optB88-vdW run on Hf3SiO8 (space group C2/m) finished: electron effective mass m* = 0.71 m0
GLLB-SC run on orthorhombic CuGaPCl (space group I212121), -1.5% biaxial strain parallel to (001) (remark: doubtful) finished: electron effective mass m* = 0.45 m0
PBE+D3 run on rhombohedral In2GaAlO6 (space group R3), under an applied pressure of 4 GPa finished: electron effective mass m* = 0.22 m0
LAK run on CrF2 (space group P21/c), +2.25% uniaxial strain along [100] finished: electron effective mass m* = 2.56 m0
GLLB-SC run on rhombohedral BaTiO3 (space group R3m), +0.8% uniaxial strain along [0001] finished: electron effective mass m* = 1.25 m0 [experiment: unstrained BaTiO3 (P4mm): electron mass = 6.5 m_e]
DFT-r2SCAN run on cubic calcium titanium trioxide (space group Pm-3m) finished: electron effective mass m* = 0.58 m0
PBE+D3(BJ) run on gamma-phosphorus(V) nitride, biaxially strained by -3.6% in the (001) plane, cell otherwise fixed finished: electron effective mass m* = 1.27 m0
WC run on HgZn3S2Se2 (space group Amm2) finished: electron effective mass m* = 0.08 m0
DFT-PBE run on tetragonal SnCO4 (space group I-4) finished: electron effective mass m* = 0.60 m0
DFT-PBEsol run on cubic K2CuBiBr6 (space group Fm-3m) finished: electron effective mass m* = 0.26 m0
DFT-PBE run on half-Heusler ScNiSb (remark: doubtful: the gap is so narrow that the bands may be inverted) finished: electron effective mass m* = 0.84 m0
PW91 run on HfTi2SiO8 (space group C2/m) (remark: doubtful) finished: electron effective mass m* = 1.14 m0
PBE+D3(BJ) run on PAsO4 (space group Pnma), -2.4% biaxial strain in the (001) plane finished: electron effective mass m* = 1.13 m0
DFT-PBE run on orthorhombic BaSrTi2O6 (BST 50/50) (space group Amm2), uniaxially strained by -1.5% along [001] finished: electron effective mass m* = 0.63 m0
PBEsol+U run on monoclinic ScCu2InO4 (space group C2/m) finished: electron effective mass m* = 0.47 m0
DFT-PBEsol run on InGa2PAs2 (space group Imm2), -2% biaxial strain in the (001) plane finished: electron effective mass m* = 0.03 m0
rev-vdW-DF2 run on monoclinic W2Mo2SeS7 (space group Cm) (remark: doubtful) finished: electron effective mass m* = 0.54 m0
DFT-PBEsol run on orthorhombic GeSi2O6 (space group C222), +2% biaxial strain parallel to (100) finished: electron effective mass m* = 0.54 m0
WC run on GaAlPAs (space group Pmm2), -1.6% uniaxial strain along [010] finished: electron effective mass m* = 0.32 m0
mBJ run on Pb2HfSnO6 (space group I4mm), at 4 GPa finished: electron effective mass m* = 0.37 m0
DFT-r2SCAN run on monoclinic KCO2 (space group C2/m) (remark: doubtful) finished: electron effective mass m* = 3.92 m0
DFT-r2SCAN run on tetragonal CaO2 (calcium dioxide) (space group I4/mmm) finished: electron effective mass m* = 1.32 m0
rVV10 run on GeSe, sheet (remark: doubtful) finished: electron effective mass m* = 0.19 m0
DFT-PBEsol run on rhombohedral AlBiFe2O6 (space group R3), uniaxially strained by +0.75% along [0001] finished: electron effective mass m* = 1.66 m0